1. c-boron nitride, manganese atom occupying a boron lattice site, charge +2, spin 1, about Td symmetry, nucleus: Mn with 4 N at 1.73 Å, part of the defect and with the most spin: PBEsol on HSE06 geometries (remark: not checked against measurements) e²Qq/h (⁵⁵Mn) 0.00 MHz